LAK on r²SCAN geometries predicts that an O atom (of a hydroxyl; neighbours Zn at 1.96 Å (which has 4 O), Zn at 2.01 Å (5 O); H at 0.968 Å; 0.97 Å from the defect) at an O vacancy holding two H (charge +2; as one H on metal and a hydroxyl; the missing O was bonded to 1 In, 1 Ga and 1 Zn; nearest metals In at 2.0 Å, Ga at 2.0 Å, Zn at 2.5 Å, Zn at 2.9 Å and Ga at 2.9 Å) in a-InGaZnO₄ obtained at a quenching rate of 3 K ps⁻¹ (remark: such values missed their lab check; a learned potential made the glass) has a quadrupole coupling C_Q of ¹⁷O of -7.09 MHz and a field-gradient asymmetry η of 0.16.
r2SCAN gives an O atom (bonded to 4 In at 2.11 to 2.22 Å) in amorphous In2O3 (defect-free, quenched sample 4) (remark: such values missed their lab check; a learned potential made the glass) a quadrupole coupling C_Q of ¹⁷O of -2.02 MHz and a field-gradient asymmetry η of 0.73.